{"compound": "TiMoCo6", "space_group": "P-6m2", "system": "+2.4% biaxial strain in the (0001) plane, other dimensions held", "method": "EAM (force field)", "energy relative to the unstrained cell [meV/atom]": 15.70, "mean in-plane stress, positive in tension [GPa]": 8.057}